Crystal	Symmetry	Functional	Remark	Result
orthorhombic ScIn2AlN4	Fmmm, No. 69	PET-OMat-S (machine-learned potential)	-	bulk modulus 176 GPa
rhombohedral In3GaO6	R3, No. 146	PW91	doubtful: it includes the strain energy of another functional's geometry	energy of formation -1.62 eV/atom